Simulation summary

According to r2SCAN+SOC, Ni$_{8}$MnCa$_{3}$ [#160] has an orbital moments (spins along c, Mn) of 0.011 μB and an orbital moments (spins along a, Mn) of 0.012 μB.
At the r2SCAN+SOC level, FeCoAl2 [P4/mmm] shows an orbital moments (spins along c, Fe) of 0.054 μB, an orbital moments (spins along c, Co) of 0.036 μB, an orbital moments (spins along a, Fe) of 0.051 μB and an orbital moments (spins along a, Co) of 0.036 μB.
At the r2SCAN+SOC level, MoMn2GaN [P4/mmm] shows an orbital moments (spins along c, Mn) of 0.021 μB and an orbital moments (spins along [110], Mn) of 0.027 μB.
At the r2SCAN+SOC level, MnPtCu2 [I-4m2] shows an orbital moments (spins along c, Mn) of 0.024 μB and an orbital moments (spins along a, Mn) of 0.029 μB.
According to r2SCAN+SOC, chromium orthoniobate [#13] has an orbital moments (spins along [0.04 0 1], Cr) of -0.027 μB.
At the r2SCAN+SOC level, MnSe2 [R-3m] shows an orbital moments (spins along c, Mn) of 0.029 μB, an orbital moments (spins along c, Se) of 0.018 μB, an orbital moments (spins along b, Mn) of 0.026 μB and an orbital moments (spins along b, Se) of 0.017 μB.
At the r2SCAN+SOC level, YMnInBr6 [P-31c] shows an orbital moments (spins along c, Mn) of 0.013 μB and an orbital moments (spins along [1 −1 0], Mn) of 0.012 μB.
At the r2SCAN+SOC level, Ir$_{3}$MnV$_{2}$ [#65] shows an orbital moments (spins along b, V) of -0.004 μB.